* cubic Cr4AlTe8 in F-43m: r²SCAN density of states within about 0.4 eV of the Fermi level 0.312 states/eV per atom, spin polarisation near the Fermi level 40.50 %, largest spin moment on one atom 3.254 μB
* tetragonal Hf4NbC5(100) slab in I4/m, 14.5-Å-thick slab: PET-OMat-S (machine-learned potential) surface energy 2.27 J/m²
* tetragonal LaIrSbO(100) slab in P4/nmm, 10.5-Å-thick slab: HSE06 density of states within about 0.2 eV of the Fermi level 0.201 states/eV per atom
* A-type Y2O3 in P-3m1, Rh substituting for Y, 1 in 12: PBEsol lattice constant a 3.603 Å, lattice constant c 5.789 Å, mean distance from the doped site to its 7 nearest neighbours 2.287 Å, change in volume per atom -1.779 %